DFT results

According to DFT-r2SCAN, Ruddlesden-Popper Ba₂ZrO₄ has a VB1–VB2 splitting at the VBM of 0.53 eV, a smallest separation ΔE_min to the next band for near-edge hole states of 0.27 eV and a depth of the highest opposite-spin valence state below the valence band maximum of 0.00 eV.

According to a calculation of effective masses (r2SCAN on HSE06's structure, without spin-orbit coupling), PbB₂Se₄ in I422 has a VB1–VB2 splitting at the VBM of 0.50 eV.

At the a calculation of effective masses (r2SCAN on HSE06's structure, without spin-orbit coupling) level, Y₂CS in R3̄m shows a VB1–VB2 splitting at the VBM of 0.00 eV.

At the a calculation of effective masses (r2SCAN on HSE06's structure, without spin-orbit coupling) level, Bi₆ZrO₁₂ in P1 shows a VB1–VB2 splitting at the VBM of 0.35 eV.

At the a calculation of effective masses (r2SCAN on HSE06's structure, without spin-orbit coupling) level, Ba3WO6 in Fm-3m shows a VB1–VB2 splitting at the VBM of 0.00 eV.

According to a calculation of effective masses (r2SCAN on HSE06's structure, without spin-orbit coupling), strontium bismuth tantalate in I4/mmm has a VB1–VB2 splitting at the VBM of 0.06 eV.